Computed values

## low quartz (SiO2), interstitial copper atom (Cu(i)), in its lowest form at each charge
DFT-r2SCAN results
remark: not checked against measurements
relaxation volume (charge +2, Fermi level at the valence band top): 1.0 Å³
relaxation volume (charge +2, Fermi level at the conduction band bottom): 30.8 Å³